Calculated properties

| Compound | Case | Method | Remark | Result |
|---|---|---|---|---|
| amorphous Si3N4 with 4.3 NH2 and 4.3 NH per nm² | C atom (in C6O6W; bonded to O and W, and to N of the surface) of reacted W(CO)6 (inserted into a surface Si-N bond), coverage 0.86 per nm² | HSE06 ΔSCF on r2SCAN+rVV10 geometries | its lab check passed, but had no case like this; one small patch, and a learned potential made the glass; the surface is metastable, as it has a lower form; other products may be lower; less sure, as electrons probably drifted into a level that the hole pulls down | core-level C 1s binding energy (from the vacuum level of the adsorbate-free surface, calibrated to one measured line) 290.73 eV |
| gaseous bis(1-dimethylamino-2-methyl-2-propoxo)germanium (Ge(dmamp)2) | C atom (bonded to 3 H and C; the lower in binding energy of 2 such; one of 2 alike), isolated molecule | r2SCAN ΔSCF on r2SCAN+rVV10 geometries | - | core-level C 1s binding energy (from the vacuum level, calibrated to one measured line) 289.67 eV; core-level C 1s binding-energy shift (relative to C bonded to 4 H in gaseous CH4) -1.17 eV; initial-state part of the C 1s shift (relative to C bonded to 4 H in gaseous CH4) -0.16 eV; final-state (screening) part of the C 1s shift (relative to C bonded to 4 H in gaseous CH4) -1.01 eV |
| pristine Mo(110) | C atom (in C3H9Si; bonded to 3 H and Si, and to Mo of the surface; one of 2 alike) of the adsorbed product of the step SiHMe3 → SiMe3* + H*, adsorbate coverage of 0.89 per nm² | r2SCAN ΔSCF on r2SCAN+rVV10 geometries | its lab check passed, but had no case like this; the product may have lower forms | core-level C 1s binding energy (from the Fermi level, calibrated to one measured line) 283.92 eV |
| pristine Ru(0001) | C atom (in C9H15Pt; bonded to 3 H and Pt; one of 3 alike) of the adsorbed product of the step Pt(MeCp)Me3 → C9H15Pt* + H* (Pt(MeCp)Me3 dissociates at a C-H bond of the ring's methyl), adsorbate coverage of 0.99 per nm² | RPBE ΔSCF on r2SCAN+rVV10 geometries | its lab check passed, but had no case like this; the product may have lower forms; a charge-transfer final state, so the main line may lie higher | core-level C 1s binding energy (from the Fermi level, calibrated to one measured line) 284.45 eV |
| non-crystalline Al2O3 carrying 7.2 fluorine atoms per nm² of surface | C atom (bonded to 3 H and O) of intact adsorbed MeOH, adsorbate coverage of 0.90 per nm² | r2SCAN ΔSCF on r2SCAN+rVV10 geometries | its lab check passed, but had no case like this; one small patch, and a learned potential made the glass; the surface is metastable, as it has a lower form | core-level C 1s binding energy (from the vacuum level of the adsorbate-free surface, calibrated to one measured line) 293.66 eV |
| a-SiO2 functionalized with OH at 4.1 groups/nm² | C atom (in C4H11O2Si; bonded to 3 H and O) of the adsorbed product of the step O-Si(nPr)(OMe)2* + H2O → O-Si(nPr)(OH)(OMe)* + MeOH (earlier: Si(nPr)(OMe)3 binds at O-H and loses OMe as MeOH), adsorbate coverage of 0.69 per nm² | HSE06 ΔSCF on r2SCAN+rVV10 geometries | its lab check passed, but had no case like this; one small patch, and a learned potential made the glass; the surface is metastable, as it has a lower form; the product may have lower forms | core-level C 1s binding energy (from the vacuum level of the adsorbate-free surface, calibrated to one measured line) 292.10 eV |
| bare Ir(111) | C atom (bonded to 3 H and C; C-C 1.52 Å; 3.0 Å above the adsorbate-free surface's top heavy atom) of intact adsorbed AlEt3, coverage 0.98 per nm² | PBEsol ΔSCF on r2SCAN+rVV10 geometries | its lab check passed, but had no case like this; partly dissociated, with a bond stretched by over 18% | core-level C 1s binding energy (from the Fermi level, calibrated to one measured line) 284.03 eV |
| hydroxylated m-ZrO2(-111) slab with 4.5 bridge-bonded OH per nm² of surface | C atom (in C6H13S; bonded to 2 H, C and S) of reacted HexSH (split into C6H13S (on Zr) and H (on O)), adsorbate coverage of 0.75 per nm² | r2SCAN ΔSCF on r2SCAN+rVV10 geometries | its lab check passed, but had no case like this; other products may be lower | core-level C 1s binding energy (from the vacuum level of the adsorbate-free surface, calibrated to one measured line) 289.40 eV |
| Si(100)-(2×1):Cl with Cl–Si–Si–Cl dimers | C atom (in C4H8O; bonded to H, O and C, and to Si of the surface) of reacted butanal (inserted into a surface Si-Si bond), adsorbate coverage of 0.85 per nm² | HSE06 ΔSCF on r2SCAN+rVV10 geometries | other products may be lower | core-level C 1s binding energy (from the vacuum level of the adsorbate-free surface, calibrated to one measured line) 290.92 eV |
| gaseous hexafluoroacetylacetone (enol) (Hhfac) | C atom (bonded to 3 F and C; C-F 1.34 Å, C-C 1.52 Å), isolated molecule | PBEsol ΔSCF on r2SCAN+rVV10 geometries | - | core-level C 1s binding energy (from the vacuum level, calibrated to one measured line) 298.89 eV; core-level C 1s binding-energy shift (relative to C bonded to 4 H in gaseous CH4) 8.05 eV |
| a-HfO2 functionalized with OH at 6.7 groups/nm² | C atom (bonded to 3 H and Al, and to Hf of the surface) of intact adsorbed AlMe3, adsorbate coverage of 0.84 per nm² | PBEsol ΔSCF on r2SCAN+rVV10 geometries | its lab check passed, but had no case like this; one small patch, and a learned potential made the glass; a bond of the surface opens | core-level C 1s binding energy (from the vacuum level of the adsorbate-free surface, calibrated to one measured line) 288.40 eV |
| bare Pnma-NiSi(010) (shortest cell edge along b) | C atom (bonded to 3 H and C; 3.6 Å above the adsorbate-free surface's top heavy atom) of intact adsorbed AlEt3, adsorbate coverage of 0.89 per nm² | PBEsol ΔSCF on r2SCAN+rVV10 geometries | its lab check passed, but had no case like this; the thin slab distorts; the surface is metastable, as it has a lower form; at best metastable, as a reacted form is lower | core-level C 1s binding energy (from the Fermi level, calibrated to one measured line) 284.20 eV |
| pristine Co(0001) | C atom (in C4H4S; bonded to H and C, and to 3 Co of the surface) of reacted thiophene (rearranged), adsorbate coverage of 1.19 per nm² | RPBE ΔSCF on r2SCAN+rVV10 geometries | its lab check passed, but had no case like this; other products may be lower | core-level C 1s binding energy (from the Fermi level, calibrated to one measured line) 283.77 eV |
| bare TiN(100) | C atom (bonded to 3 H and N; one of 6 alike) of intact adsorbed ZrCp(NMe2)3, coverage 0.86 per nm² | PBEsol ΔSCF on r2SCAN+rVV10 geometries | its lab check passed, but had no case like this | core-level C 1s binding energy (from the Fermi level, calibrated to one measured line) 286.10 eV |
| gaseous triisopropylgallium (Ga(iPr)3) | C atom (bonded to H, 2 C and Ga; one of 3 alike), gas phase, single molecule | PBEsol ΔSCF on r2SCAN+rVV10 geometries | its lab check passed, but lacked some of these elements | core-level C 1s binding energy (from the vacuum level, calibrated to one measured line) 289.59 eV; core-level C 1s binding-energy shift (relative to C bonded to 4 H in gaseous CH4) -1.25 eV |
| clean C54 TiSi2(001) surface | C atom (bonded to 3 H and Ga, and to Ti of the surface; one of 2 alike) of intact adsorbed GaMe3, adsorbate coverage of 0.64 per nm² | RPBE ΔSCF on r2SCAN+rVV10 geometries | its lab check passed, but had no case like this; the thin slab distorts; the surface is metastable, as it has a lower form; at best metastable, as a reacted form is lower | core-level C 1s binding energy (from the Fermi level, calibrated to one measured line) 284.01 eV |